Calculated properties

| crystal | symmetry | functional | result |
|---|---|---|---|
| Co3Tb2Ge5 | Ibam | r2SCAN | Ge 4p electron count per atom (filled states) 2.8; barycentre of the filled part of the Ge 4p band referenced to the Fermi energy -3.62 eV |
| AlCu4Y2Si3 | P-4m2 | r2SCAN | Y 4d electron count per atom (filled states) 2.3; barycentre of the filled part of the Y 4d band referenced to the Fermi energy -2.71 eV; Cu 3d electron count per atom (filled states) 9.7; barycentre of the filled part of the Cu 3d band referenced to the Fermi energy -3.93 eV; Al 3p electron count per atom (filled states) 2.4; barycentre of the filled part of the Al 3p band referenced to the Fermi energy -3.87 eV |